Within DFT (PBEsol), Ru₄Pt₃ (I4/mmm) is found to have a lowest optical phonon at the zone centre (negative if imaginary) of 67.63 cm⁻¹.
SrCaHgAs₂ (Cmc2₁) was studied in DFT (PBEsol), where its lowest optical phonon at the zone centre (negative if imaginary) equals 46.82 cm⁻¹.
Within MACE-MPA-0 (machine-learned potential), Y₈Ag₂Ga (C2/m) is found to have a lowest optical phonon at the zone centre (negative if imaginary) of 41.50 cm⁻¹.
Within PET-OMat-S (machine-learned potential), SrY₄Se₅ (C2/m) is found to have a lowest optical phonon at the zone centre (negative if imaginary) of 75.34 cm⁻¹.
Within PET-OMat-S (machine-learned potential), Ti₄Co₅Cu (P4/mmm) is found to have a lowest optical phonon at the zone centre (negative if imaginary) of 69.83 cm⁻¹.
Within MACE-MPA-0 (machine-learned potential), TaFeRhZn (F-43m) is found to have a lowest optical phonon at the zone centre (negative if imaginary) of 156.0 cm⁻¹.
Within DFT (PBEsol), WCo8 (I4/mmm) is found to have a lowest optical phonon at the zone centre (negative if imaginary) of 138.9 cm⁻¹.
Within DFT (PBEsol), Pt₄Zn₃Ga (I4/mmm) is found to have a lowest optical phonon at the zone centre (negative if imaginary) of 66.42 cm⁻¹.
Within DFT (r2SCAN), MnFeAs (F4̄3m) (remark: doubtful) is found to have a lowest optical phonon at the zone centre (negative if imaginary) of 203.7 cm⁻¹.
PbAl₂ZrO₆ (P3̄m1) was studied in MACE-MPA-0 (machine-learned potential), where its lowest optical phonon at the zone centre (negative if imaginary) equals 55.95 cm⁻¹.
Within PET-OMAD-S (machine-learned potential), Ag₂Zn₈Ga (C2/m) is found to have a lowest optical phonon at the zone centre (negative if imaginary) of 55.18 cm⁻¹.
SrBiF5 (C2/c) was studied in DFT (PBEsol), where its lowest optical phonon at the zone centre (negative if imaginary) equals -35.82 cm⁻¹.
TaNiSi (P6̄2m) was studied in SevenNet-l3i5 (machine-learned potential), where its lowest optical phonon at the zone centre (negative if imaginary) equals 76.36 cm⁻¹.
CaPb₂Br₆ (C2/m) was studied in DFT (LDA), where its lowest optical phonon at the zone centre (negative if imaginary) equals 29.37 cm⁻¹.
V₅Ir (Cmmm) was studied in PET-MAD-S 1.6 (machine-learned potential), where its lowest optical phonon at the zone centre (negative if imaginary) equals 135.0 cm⁻¹.
V₄AlC₂P (P6̄m2) was studied in DFT (PBEsol), where its lowest optical phonon at the zone centre (negative if imaginary) equals 140.2 cm⁻¹.
Within DFT (PBEsol), UMn4P2 (P42/mnm) is found to have a lowest optical phonon at the zone centre (negative if imaginary) of 94.61 cm⁻¹.
ScTi₄Rh₅ (P4/mmm) was studied in DFT (PBEsol), where its lowest optical phonon at the zone centre (negative if imaginary) equals 48.22 cm⁻¹.
Within DFT (PBEsol), FeNi₅ (Cmmm) is found to have a lowest optical phonon at the zone centre (negative if imaginary) of 192.4 cm⁻¹.
Within DFT (PBEsol), SnGeTe₃ (Ima2) is found to have a lowest optical phonon at the zone centre (negative if imaginary) of 37.51 cm⁻¹.
Co2Cu3Al2 (R3m) was studied in DFT (PBEsol), where its lowest optical phonon at the zone centre (negative if imaginary) equals 65.22 cm⁻¹.
La₄Zn₂O (I4/mmm) was studied in DFT (PBEsol), where its lowest optical phonon at the zone centre (negative if imaginary) equals 51.79 cm⁻¹.
Within SevenNet-0 (machine-learned potential), Ti2Pd5 (C2/c) is found to have a lowest optical phonon at the zone centre (negative if imaginary) of 53.21 cm⁻¹.
CaAu2Al (R-3m) was studied in MACE-MPA-0 (machine-learned potential), where its lowest optical phonon at the zone centre (negative if imaginary) equals 76.11 cm⁻¹.
Within rVV10, La₂PbI₂ (P3̄m1) is found to have a lowest optical phonon at the zone centre (negative if imaginary) of 52.39 cm⁻¹.
Within DFT (PBEsol), NbNiSn (F4̄3m) is found to have a lowest optical phonon at the zone centre (negative if imaginary) of 194.2 cm⁻¹.
Within DFT (PBEsol), Hg₃STe₂ (Cmc2₁) is found to have a lowest optical phonon at the zone centre (negative if imaginary) of 19.45 cm⁻¹.
IrCo₃Ni₂ (P3m1) was studied in PET-OMat-S (machine-learned potential), where its lowest optical phonon at the zone centre (negative if imaginary) equals 69.48 cm⁻¹.
IrNi₅ (Cm) was studied in PET-OMat-S (machine-learned potential), where its lowest optical phonon at the zone centre (negative if imaginary) equals 106.6 cm⁻¹.
Zn3SSeTe (Imm2) was studied in PET-OMat-S (machine-learned potential), where its lowest optical phonon at the zone centre (negative if imaginary) equals 54.02 cm⁻¹.
Within PET-OMat-S (machine-learned potential), BaSrAu₄ (Immm) is found to have a lowest optical phonon at the zone centre (negative if imaginary) of 30.55 cm⁻¹.
Within DFT (PBEsol), TaW₄Mo₅ (P4/mmm) is found to have a lowest optical phonon at the zone centre (negative if imaginary) of 58.26 cm⁻¹.